Simulation summary

With r2SCAN+D3(BJ), we obtain for β-germanium nitride (biaxial ε∥ = +2%, (0001) plane) an energy relative to the unstrained cell of 13.27 meV/atom and a mean in-plane stress, positive in tension of 8.486 GPa.

With SevenNet-l3i5 (machine-learned potential), we obtain for Au₂PdInSn₄ [P2/m] (biaxial ε∥ = -0.75%, (001) plane) an energy relative to the unstrained cell of 0.456 meV/atom and a mean in-plane stress, positive in tension of -0.398 GPa.

With Stillinger-Weber (force field), we obtain for CdZn₄Se₅ [I-4m2] (+1.5% shear deformation between [110] and [001]) an energy relative to the unstrained cell of 0.503 meV/atom and a shear stress of 0.441 GPa.

With SevenNet-l3i5 (machine-learned potential), we obtain for Nb₂ZrO₆ [Immm] (-2.25% equibiaxial strain in (001), other strain components zero) an energy relative to the unstrained cell of 19.70 meV/atom and a mean in-plane stress, positive in tension of -13.12 GPa.

Calculations on MgCdZn2O4 [P3m1] (-1% uniaxial strain along [11-20]) with PET-OMAD-S (machine-learned potential) yield an energy relative to the unstrained cell of 0.378 meV/atom and a uniaxial stress, positive in tension of -0.950 GPa.

Calculations on TaTi₃Si₄ [Pmmm] (uniaxial strain ε = -1% along [001]) with PET-OMat-S (machine-learned potential) yield an energy relative to the unstrained cell of 0.658 meV/atom and a uniaxial stress, positive in tension of -1.444 GPa.

With CHGNet 0.3.0 (machine-learned potential), we obtain for Y₂BiSbO₇ [Imma] (+5.4% shear deformation between [001] and [010]) an energy relative to the unstrained cell of 9.709 meV/atom and a shear stress of 3.968 GPa.

Calculations on Au₄PbBi [F-43m] (biaxial ε∥ = -0.8%, (001) plane) with DFT-PBE (remark: doubtful) yield an energy relative to the unstrained cell of 0.131 meV/atom.

Calculations on ScInN₂ [Cm] (-2.25% axial strain along [010] at fixed cross-section) with DFT-PBE (remark: doubtful) yield an energy relative to the unstrained cell of 7.483 meV/atom.

Calculations on ZnPb₂SnO₅ [P3m1] (biaxial ε∥ = +1.6%, (0001) plane) with rev-vdW-DF2 yield an energy relative to the unstrained cell of 5.052 meV/atom and a mean in-plane stress, positive in tension of 3.162 GPa.

With vdW-DF, we obtain for AgBiI4 [Imma] (+3% shear strain between [100] and [001]) an energy relative to the unstrained cell of 0.665 meV/atom and a shear stress of 0.161 GPa.

With PET-MAD-S 1.6 (machine-learned potential), we obtain for InGaTe2 [I222] (-3% biaxial strain in the (001) plane) an energy relative to the unstrained cell of 8.622 meV/atom and a mean in-plane stress, positive in tension of -1.524 GPa.